[DFT-r2SCAN] CeNb2N4 (Pnma): crystal density = 7.48 g/cm³, E_compound − E_competing phases = 77 meV atom⁻¹, cohesive energy of the solid = 6.50 eV per atom, N(EF) = 0.49 per eV per atom
[DFT-r2SCAN] Y5W2O12 (C2/m): crystal density = 6.64 g/cm³, E_compound − E_competing phases = 15 meV atom⁻¹, cohesive energy of the solid = 7.09 eV per atom
[DFT-r2SCAN] Zr2TiC2 (C2/m): crystal density = 5.80 g/cm³, E_compound − E_competing phases = 65 meV atom⁻¹, cohesive energy of the solid = 7.08 eV per atom, N(EF) = 0.35 per eV per atom
[r2SCAN+rVV10] Ca4Sb2Te (I-42d): crystal density = 4.19 g/cm³, E_compound − E_competing phases = -21 meV atom⁻¹, cohesive energy of the solid = 3.86 eV per atom